1. Ba2S2Te2Zr [I4/mmm]: PET-OMat-S (machine-learned potential) bulk modulus K 43 GPa